Relaxed structures from a DFT study of the aqueous equilibrium [V(NH3)(H2O)5]³⁺ ⇌ [V(NH3)(OH)(H2O)4]²⁺ + H⁺

They can include metastable forms and fragments. Learned potentials proposed many of the starting structures.

A dissolved species (12 H, 1 N, 5 O and 1 V atoms, charge +2, triplet), relaxed in B3LYP-D4 in a continuum of water:
19
pbc="F F F"
V 0.222 0.21 0.008
N -1.054 -0.494 1.548
H -1.358 0.269 2.161
H -1.904 -0.935 1.184
H -0.595 -1.188 2.147
O 1.258 0.584 -1.764
O 1.852 -0.978 0.578
O -0.495 -1.514 -1.005
O -1.353 1.341 -0.774
O 0.893 1.591 0.99
H 1.113 1.433 -2.216
H -1.637 2.127 -0.277
H 0.306 2.334 1.21
H 1.711 -1.935 0.674
H -1.408 -1.536 -1.337
H 0.059 -1.91 -1.699
H -2.166 0.873 -1.028
H 2.217 0.423 -1.772
H 2.338 -0.695 1.372

A dissolved species (12 H, 1 N, 5 O and 1 V atoms, charge +2, triplet), relaxed in B3LYP-D4 in a continuum of water:
19
pbc="F F F"
V 0.104 0.173 0.114
N -1.127 -0.648 1.636
H -0.679 -1.438 2.111
H -1.349 0.045 2.357
H -2.021 -0.989 1.27
O 1.119 0.674 -1.641
O 1.676 -1.068 0.741
O -0.617 -1.466 -1.018
O -1.523 1.283 -0.587
O 0.755 1.518 1.159
H 0.946 1.55 -2.026
H -1.679 1.301 -1.547
H 0.464 2.426 0.969
H 2.456 -0.628 1.117
H -0.714 -1.386 -1.982
H -0.305 -2.369 -0.843
H -1.602 2.203 -0.284
H 2.083 0.55 -1.659
H 2.013 -1.729 0.113

A dissolved species (12 H, 1 N, 5 O and 1 V atoms, charge +2, triplet), relaxed in B3LYP-D4 in a continuum of water:
19
pbc="F F F"
V 0.003 -0.194 -0.114
N 1.635 -0.596 1.178
H 1.318 -0.847 2.12
H 2.212 -1.373 0.844
H 2.259 0.21 1.281
O -1.296 -0.805 1.429
O -0.131 1.7 0.774
O 1.342 0.598 -1.49
O -1.524 0.563 -1.371
O -0.101 -1.872 -0.823
H -0.048 -1.954 -1.79
H -1.944 -0.077 -1.97
H -0.334 2.502 0.266
H -1.956 -0.163 1.741
H 2.088 0.05 -1.786
H 0.964 1.001 -2.291
H -0.458 1.841 1.678
H -2.251 1.047 -0.945
H -1.778 -1.634 1.271

A dissolved species with 12 outer waters (36 H, 1 N, 17 O and 1 V atoms, charge +2, triplet), relaxed in B3LYP-D4 in a continuum of water:
55
pbc="F F F"
V 0.022 -0.891 -0.275
N -1.593 -1.746 0.829
H -2 -1.059 1.473
H -2.347 -2.078 0.222
H -1.297 -2.54 1.403
O 1.658 -0.17 -1.427
O 1.211 -2.445 0.276
O -0.555 -2.022 -1.927
O -1.311 0.473 -1.039
O 0.496 0.244 1.155
H 1.688 0.822 -1.584
H -1.62 1.221 -0.452
H -0.201 0.349 1.839
H 1.038 -2.861 1.177
H -1.534 -2.096 -2.093
H -0.134 -1.768 -2.783
H -1.112 0.857 -1.933
H 2.525 -0.438 -1.041
H 2.18 -2.263 0.208
O -2.005 2.451 0.6
H -1.122 2.881 0.646
H -2.655 3.137 0.315
O -3.901 4.265 -0.208
H -3.584 4.885 -0.885
H -4.219 4.835 0.51
O 2.885 -0.013 2.289
H 1.99 0.158 1.873
H 3.232 0.854 2.547
O -0.619 1.438 -3.456
H -0.168 0.665 -3.866
H -1.282 1.741 -4.094
O 0.824 -0.857 -3.959
H 1.437 -0.65 -3.22
H 1.364 -1.21 -4.682
O 0.707 2.89 0.617
H 0.744 1.925 0.856
H 1.256 3.352 1.268
O -1.843 0.673 2.677
H -1.865 1.073 3.559
H -2.04 1.405 2.046
O 2.117 -1.795 4.233
H 1.601 -1.317 4.9
H 2.429 -1.101 3.601
O 0.628 -3.408 2.638
H 0.903 -4.323 2.798
H 1.151 -2.856 3.279
O 3.652 -1.297 0.032
H 4.57 -1.579 -0.097
H 3.61 -0.805 0.89
O -3.198 -2.173 -2.336
H -3.617 -2.938 -1.91
H -3.635 -1.401 -1.942
O 1.553 2.424 -1.954
H 1.235 2.746 -1.078
H 0.754 2.338 -2.513
